Calculated properties

Ba₂PdH₄ (Pnma, #62) / r2SCAN+rVV10 / V/N: 16.6 Å³ per atom
MgZnGa₂Al₂Te₂Se₆ (C2, #5) / r2SCAN+rVV10 / bulk elastic modulus: 41 GPa